First-principles data

## first intermediate in the aqueous cleavage of the Ge-O bond of Ge(OH)2F-OSiH3 (a cluster model of SiGe's oxide) by HF, 3 further explicit waters, etchant at 1 mol/L, associative path; at this point: adduct
B3LYP-D4/C-PCM results
interatomic distance r(Ge-O) for the bond to the departing group: 1.783 Å